## monoclinic AgWSr<sub>2</sub>O<sub>6</sub> (space group C2/m), neutral hydrogen at an interstitial site, pure-element reservoirs, 30-atom supercell
PBEsol results
formation energy: -1.06 eV

## trigonal Nb<sub>3</sub>TaHf<sub>2</sub>C<sub>6</sub> (space group P-3m1), neutral carbon monovacancy (next to 3 Hf and 3 Nb), pure-element reservoirs, 48-atom supercell
PBEsol results
remark: doubtful
formation energy: 0.85 eV

## monoclinic Pt<sub>2</sub>S<sub>3</sub>Se (space group Pm), neutral platinum monovacancy (next to 5 S and 1 Se), pure-element reservoirs, 24-atom supercell
rev-vdW-DF2 results
remark: doubtful: the cell, or its vacuum, may be too small for this result
formation energy: 3.06 eV

## tetragonal Ag<sub>3</sub>Sc<sub>2</sub> (space group I4/mmm), neutral scandium monovacancy, 25-atom supercell, Sc-rich conditions
HSE06 results
remark: doubtful: it includes the strain energy of another functional's geometry
formation energy: 2.22 eV

## In9SnBi2 (space group P4/mmm), neutral In vacancy (site 2 of 4), 24-atom cell, from the pure elements
PET-OMAD-S (machine-learned potential) results
formation energy: 0.39 eV

## La5GaTe8 (space group I-4), neutral La vacancy (site 2 of 2), 28-atom cell, from the pure elements
PBEsol results
formation energy: 5.36 eV

## cubic OsNbSb (space group F-43m), neutral osmium monovacancy, pure-element reservoirs, 24-atom supercell
r2SCAN results
formation energy: 3.52 eV

## monoclinic PtSnTiS<sub>6</sub> (space group Cm), neutral sulfur monovacancy (next to 2 Pt and 1 Ti), pure-element reservoirs, 27-atom supercell
MACE-MPA-0 (machine-learned potential) results
remark: doubtful: it includes the strain energy of another functional's geometry
formation energy: 1.35 eV